* TiAl(101)/NbN(001) (rock salt type) interface: r²SCAN+rVV10 interlayer distance at the interface 1.95 Å
* Fm-3m Cu(110) on Pbcn MgNb2O6(010): r²SCAN+rVV10 with HSE06 band edges (remark: this method failed a lab check: a barrier's change between two metals on one substrate) electron barrier height 1.10 eV, hole barrier height 4.09 eV
* Ta3Fe on amorphous SiO2: r²SCAN with HSE06 band edges (remark: a learned potential made the glass; doubtful) hole barrier height 5.256 eV
* SrHg(110) [Pm-3m]/BaSiF6(11-20) [R-3m] interface: r²SCAN+rVV10 (remark: this method failed a lab check: work of separation) W_sep 0.45 J/m²